Simulation summary

| Compound | Space group | Case | Functional | Remark | Result |
|---|---|---|---|---|---|
| TiSi2O6 | C2 | +2% uniaxial strain along [010], other dimensions held | DFT-PBEsol | - | harmonic average of the effective mass of holes over crystal directions 2.718 m₀; strain energy 0.505 meV/atom; longitudinal stress in uniaxial tension (+) or compression (−) 0.938 GPa |
| LaLuTa2O8 | C2 | -3.6% biaxial strain in the (100) plane | DFT-PBE | - | harmonic average of the effective mass of holes over crystal directions 1.969 m₀ |
| TaLuO4 | No. 4 | - | DFT-PBE | doubtful | harmonic average of the effective mass of holes over crystal directions 4.118 m₀ |
| BaGeO3 | Amm2 | - | AM05 | - | harmonic average of the effective mass of holes over crystal directions 1.594 m₀; Hill-averaged shear modulus G_H 33.33 GPa; Young's modulus E in the Hill approximation 85.75 GPa; Hill-averaged Poisson ratio 0.286; polycrystalline longitudinal sound velocity 4.297 km/s |
| Cd2As3I | No. 15 | (001)-plane biaxial strain: +3% | DFT-PBEsol | - | harmonic average of the effective mass of holes over crystal directions 0.425 m₀; strain energy 12.78 meV/atom; mean in-plane stress σ_∥ (positive = tensile) 2.467 GPa |
| Hg2BrI | No. 107 | (110)-plane biaxial strain: +2% | DFT-r2SCAN | - | harmonic average of the effective mass of holes over crystal directions 1.093 m₀; strain energy 5.024 meV/atom; mean in-plane stress σ_∥ (positive = tensile) 1.093 GPa |
| SnGeSi2O8 | P3 | - | PBEsol+D3(BJ) | doubtful | harmonic average of the effective mass of holes over crystal directions 2.427 m₀ |
| SnC | No. 186 | - | LAK | - | harmonic average of the effective mass of holes over crystal directions 0.257 m₀ |